When Li3Zn2FeO6 (C2/m) is calculated with r2SCAN+U, the density is 4.69 g/cm3 and the formation energy ΔEcp relative to the most competing phases is 43 meV atom⁻¹. When Y2ScAlO6 (Cmc21) is calculated with HSE06, the theoretical minimum direct band gap is 6.21 eV. When VNiPt (151) (Cmcm) is calculated with r2SCAN, the work function Φ is 4.64 eV. We ran r2SCAN on Hg3BeS4 (I-42m) and found that its density is 6.85 g/cm3, its formation energy ΔEcp relative to the most competing phases is 51 meV atom⁻¹ and its atomisation energy per atom is 2.55 eV/atom.